Computed values

PET-OMAD-S (machine-learned potential) run on BaCdO2 [P4/mmm] (remark: doubtful: the cell and its end members may not have kept one structure) finished: alloy formation enthalpy from the Fm-3m parent compounds CdO and BaO = 201.4 meV per atom